With B3PW91, we obtain for gallium-site selenium (SeGa) in wolframite-type GaTaO4 (substitution level 1/4) a calculated HOMO-LUMO gap of 2.051 eV and a total spin moment per cell of 1 μ_B.